First-principles data

compound  space group  case  theory  RPBE energy relative to the mixture of competing phases [meV per atom]
TiZrN2  R-3m  compare: mixture  RPBE against the same mixture  44
Bi2GeTe4  R-3m  compare: mixture  RPBE against the same mixture  28
W2CO2  P63/mmc  compare: mixture  RPBE against the same mixture  -32
CrOCl  Pmmn  compare: mixture  RPBE against the same mixture  8
SrPr3Ni4  P21/m  compare: mixture  RPBE against the same mixture relaxed again  45
MnMo2B4  Immm  compare: mixture  RPBE against the same mixture  117
Pd2Lu2Sm  R-3  compare: mixture  RPBE against the same mixture  39
LiAlC2O6  R-3  compare: mixture  RPBE against the same mixture  67
Re2LuBC  Cmcm  compare: mixture  RPBE against the same mixture  4
PbMo6S8  R-3  compare: mixture  RPBE against the same mixture  41
Pt3P2  Ibam  compare: mixture  RPBE against the same mixture  99
NaVO4H2  Fdd2  compare: mixture  RPBE against the same mixture  56
Au3P2  R-3m  compare: mixture  RPBE against the same mixture  67
ZrPt5GaAl  I4mm  compare: mixture  RPBE against the same mixture  39
Ni2Sb  Pnma  compare: mixture  RPBE against the same mixture  107
BaAu2  P6/mmm  compare: mixture  RPBE against the same mixture  -60